With r2SCAN, we obtain for Ba3Al12S20 (Pmn2_1, orthorhombic) a shear modulus of 22 GPa and a Young modulus of 56 GPa.

Calculations on BeCo3Al8O16 (P6_3mc, hexagonal) with r²SCAN+U yield a shear modulus of 112 GPa and a Young modulus of 286 GPa.

Calculations on Cu2WTe4 (I-42m) with r²SCAN+rVV10 yield a shear modulus of 18 GPa and a Young modulus of 44 GPa.

Calculations on Cs2CaHgF6 (R3, rhombohedral) with r2SCAN yield a shear modulus of 10 GPa and a Young modulus of 26 GPa.

Calculations on BaZr2Ru3PtAl2 (P4/nmm, tetragonal) with r2SCAN yield a shear modulus of 42 GPa and a Young modulus of 102 GPa.

With r2SCAN, we obtain for ScTa2AlB4 (P63/mmc) a shear modulus of 189 GPa and a Young modulus of 439 GPa.

Calculations on SnTa2O6 (C2/c) with r2SCAN yield a shear modulus of 71 GPa and a Young modulus of 180 GPa.

Calculations on Sc15CmO24 (R-3, rhombohedral) with r2SCAN yield a shear modulus of 83 GPa and a Young modulus of 215 GPa.

Calculations on Ca2IrTaO6 (P21/c) with r2SCAN yield a shear modulus of 82 GPa and a Young modulus of 214 GPa.

With r2SCAN, we obtain for ZrNb4Si2Sb (I4/mcm, tetragonal) a shear modulus of 110 GPa and a Young modulus of 273 GPa.

With r²SCAN+U, we obtain for double perovskite La2CoTiO6 a shear modulus of 74 GPa and a Young modulus of 194 GPa.

With r2SCAN, we obtain for Sr3PtSn2O9 (P21/c) a shear modulus of 77 GPa and a Young modulus of 199 GPa.

Calculations on Ta2WC3 (P63mc) with r2SCAN yield a shear modulus of 242 GPa and a Young modulus of 590 GPa.

With r2SCAN, we obtain for Zr24GeO47 (P1) a shear modulus of 87 GPa and a Young modulus of 226 GPa.

With r2SCAN, we obtain for KLaMgWO6 (Pc, monoclinic) a shear modulus of 69 GPa and a Young modulus of 177 GPa.

With r2SCAN, we obtain for SrBeS2 (I-42d) a shear modulus of 27 GPa and a Young modulus of 70 GPa.